Simulation summary

| compound | space group | case | functional | remark | isotropic average of the dilute-limit defect resistivity per at.% [μΩ cm per at.%] | a-axis residual resistivity per atomic percent in the dilute limit [μΩ cm per at.%] | b-axis residual resistivity per atomic percent in the dilute limit [μΩ cm per at.%] | c-axis residual resistivity per atomic percent in the dilute limit [μΩ cm per at.%] |
|---|---|---|---|---|---|---|---|---|
| titanium silicide (TiSi2) | Fddd | substitutional Pt impurity at the Ti site (PtTi), with a the shortest axis and c the longest | r2SCAN + defect scattering theory | not checked against measurements | 37.0 | 32.4 | 39.4 | 39.3 |